unpassivated germanium (100) in the p(2×2) tilted-dimer structure, I atom (bonded to Hf) of intact adsorbed HfI4, 0.78 nm⁻² coverage / r2SCAN ΔSCF on r2SCAN+rVV10 geometries (remark: not checked against measurements; less sure, as electrons probably drifted into a level that the hole pulls down; a charge-transfer final state, so the main line may lie higher) / core-level I 3d5/2 binding-energy shift (relative to I bonded to Hf in gaseous HfI4): -1.75 eV / final-state (screening) part of the I 3d5/2 shift (relative to I bonded to Hf in gaseous HfI4): -1.71 eV
Si0.5Ge0.5(100), with OH on each dimer's Si and H on its Ge, on alternate sides of the row, I atom (bonded to Si of the surface) of reacted SiH2I2 (split into H2ISi (on Ge) and I (on Si)), coverage 0.82 per nm² / r2SCAN ΔSCF on r2SCAN+rVV10 geometries (remark: not checked against measurements; one random arrangement of the alloy; other products may be lower) / core-level I 3d5/2 binding-energy shift (relative to I bonded to Si in gaseous SiH2I2): -2.41 eV / initial-state part of the I 3d5/2 shift (relative to I bonded to Si in gaseous SiH2I2): -0.46 eV / final-state (screening) part of the I 3d5/2 shift (relative to I bonded to Si in gaseous SiH2I2): -1.95 eV
(2×2)-O_hcp/Ru(0001) at θ_O = 0.25, I atom (bonded to Si) of intact adsorbed SiI4, 0.99 nm⁻² coverage / r2SCAN ΔSCF on r2SCAN+rVV10 geometries (remark: not checked against measurements; at best metastable, as a reacted form is lower; a charge-transfer final state, so the main line may lie higher) / core-level I 3d5/2 binding-energy shift (relative to I bonded to Si in gaseous SiI4, after adding the adsorbate-free surface's work function): -2.07 eV / final-state (screening) part of the I 3d5/2 shift (relative to I bonded to Si in gaseous SiI4, after adding the adsorbate-free surface's work function): -2.35 eV
bare Rh(111) surface, I atom (bonded to Ti, and to 2 Rh of the surface) of intact adsorbed TiI4, 1.01 nm⁻² coverage / PBEsol ΔSCF on r2SCAN+rVV10 geometries (remark: not checked against measurements; partly dissociated, with a bond stretched by over 18%; at best metastable, as a reacted form is lower) / core-level I 3d5/2 binding-energy shift (relative to I bonded to Ti in gaseous titanium tetraiodide, after adding the adsorbate-free surface's work function): -1.02 eV